Crystal	Space group	Theory	Result
beta-Ti2Se	-	DFT (r2SCAN)	square root of the per-axis mean-square displacement (MSD) of Ti at 298 K 0.070 Å; square root of the per-axis mean-square displacement (MSD) of Se at 298 K 0.065 Å
Ba2SrGa2As4	C2/m	r²SCAN+rVV10	square root of the per-axis mean-square displacement (MSD) of Ba at 298 K 0.113 Å; square root of the per-axis mean-square displacement (MSD) of Sr at 298 K 0.100 Å; square root of the per-axis mean-square displacement (MSD) of Ga at 298 K 0.102 Å; square root of the per-axis mean-square displacement (MSD) of As at 298 K 0.100 Å
cubic VFeSb	-	DFT (r2SCAN)	square root of the per-axis mean-square displacement (MSD) of V at 298 K 0.075 Å; square root of the per-axis mean-square displacement (MSD) of Fe at 298 K 0.074 Å; square root of the per-axis mean-square displacement (MSD) of Sb at 298 K 0.071 Å
gamma-Fe2WO6	-	r²SCAN+U	square root of the per-axis mean-square displacement (MSD) of Fe at 298 K 0.068 Å; square root of the per-axis mean-square displacement (MSD) of W at 298 K 0.057 Å; square root of the per-axis mean-square displacement (MSD) of O at 298 K 0.072 Å